Simulation summary

compound  space group  theory  energy of formation [eV per atom]
Sr2N2S  C2/c  r²SCAN  -1.34
BiSAt  P21/m  r2SCAN+rVV10  -0.39
Sc5Pt4Cu  P4/mmm  r²SCAN  -1.11
YPt7Si2  I4/mmm  r²SCAN  -0.92
CsFe(CN)3  Fm-3m  r²SCAN  -0.22
gillardite (Cu3Ni(OH)6Cl2)  -  r2SCAN+U  -1.04
clathrate-II CsNa2Ge17  -  r²SCAN  -0.07
Ca3Ag2Al7  R-3m  r²SCAN  -0.34
Sr5In2P6  Pbam  r2SCAN+rVV10  -1.10
BaAu4  C2/m  r²SCAN  -0.51
Sc2Mn17C3  P1  r²SCAN  -0.06
Hf2Pt2Au  P4/mbm  r²SCAN  -0.98